First-principles data

At the r²SCAN+rVV10 level, TaMoSSe3 (P3m1, #156) (remark: doubtful) shows an electronic DOS in a window of about ±0.4 eV centered on the Fermi energy of 0.339 states/eV per atom. At the PET-OMAD-S+D3(BJ) (machine-learned potential) level, Mg-site Sb (site 1 of 3) in Mg3PAs (Pm, #6) (1 in every 18 substituted) shows a substitution energy of 3.0 eV. According to LDA, a neutral missing Ta atom in HfTaTe4 (P-3m1, #164) (24-atom supercell) has an electronic DOS in a window of about ±0.4 eV centered on the Fermi energy of 0.456 states/eV per atom. At the PBEsol+D3(BJ) level, an ultrathin sheet of Al6TeS2Se3 (remark: doubtful) shows an E_vac − E_VBM of 5.7 eV.